Computed values

AgCd₂AlSe₄ (P1, triclinic); DFT-PBEsol; atomic volume 26.2 Å^3/atom
ScIrFeB₂ (I4̄m2, tetragonal); r2SCAN+rVV10; atomic volume 11.4 Å^3/atom
rock-salt neptunium bismuthide; HSE12s; atomic volume 32.0 Å^3/atom
MgAgZn₂Se₄ (P1, triclinic); SevenNet-l3i5 (machine-learned potential); atomic volume 25.2 Å^3/atom